tetragonal Pt3YAs [I4mm] by r²SCAN+SOC → E_form -0.89 eV atom⁻¹
monoclinic InCdAgS3 [Cm] by DFT-r2SCAN → E_form -0.66 eV atom⁻¹
orthorhombic Ir6Hf3ScY2 [Immm] by DFT-r2SCAN → E_form -0.93 eV atom⁻¹
trigonal Cu2BaGeSe4 [P3121] by DFT-HSE06 (remark: doubtful: it includes the strain energy of another functional's geometry) → E_form -0.89 eV atom⁻¹
Hf3RhCo2 [Cmmm] by DFT-r2SCAN → E_form -0.48 eV atom⁻¹
orthorhombic CdKRbSi [Amm2] by PBEsol+D3 → E_form 0.00 eV atom⁻¹
tetragonal PdCoLaP2 [P4/nmm] by r²SCAN+rVV10 → E_form -1.10 eV atom⁻¹
SrCa3Zr4O12 [P-42m] by TPSS (remark: doubtful: it includes the strain energy of another functional's geometry) → E_form -3.32 eV atom⁻¹
trigonal Sn4InCu2Au [P-3m1] by r²SCAN+SOC (remark: doubtful: it includes the strain energy of another functional's geometry) → E_form 0.00 eV atom⁻¹
tetragonal Ga2GeSe [I-42d] by PET-OMAD-S (machine-learned potential) → E_form -0.27 eV atom⁻¹
tetragonal VTaSi [P4/nmm] by DFT-HSE06 (remark: doubtful: it includes the strain energy of another functional's geometry) → E_form -0.73 eV atom⁻¹
orthorhombic Sn2La5Ge [Pbam] by vdW-DF2 (remark: doubtful: it includes the strain energy of another functional's geometry) → E_form -0.61 eV atom⁻¹